Calculated properties

Task: estimate the PBE+D3(BJ) result for aluminum oxide (No. 148) (uniaxial strain ε = -1% along [0001]).
Answer: static εr 10
Measurements on unstrained Al2O3 (hexagonal, R-3c) find a static permittivity of 9.4.

Task: estimate the LDA result for GaAlP2 (P3m1) (+1.5% uniaxial strain along [0001]).
Answer: static εr 12

Q: What does PBE give for MgZnO2 (No. 31) (-0.8% equibiaxial strain in (001))?
A: The static εr is 8.

Q: What does revPBE give for rock-salt CaTe (Fm-3m)?
A: The static εr is 14.

Q: What does PBEsol give for Ba2H3NO6 (No. 189) (+3.6% equibiaxial strain in (0001))?
A: The static εr is 13.

Task: estimate the r²SCAN result for cubic aluminum phosphide (uniaxial strain ε = +0.8% along [110]).
Answer: static εr 10
In the lab, unstrained AlP (zincblende, F-43m) shows a static permittivity of 9.8.

Q: What does r²SCAN give for anatase-type zirconium dioxide (No. 141) (-3% equibiaxial strain in (110))?
A: The static εr is 15.
In the lab, unstrained ZrO2 (phase not stated) shows a static permittivity of 25.

Task: estimate the PBE result for trirutile lithium hexafluorotitanate.
Answer: static εr 11